{"formula": "tetragonal AlScIn2N4 (aluminum scandium indium nitride)", "sg": "I-4m2", "xc": "DFT-r2SCAN", "theoretical Eg^dir [eV]": 1.671}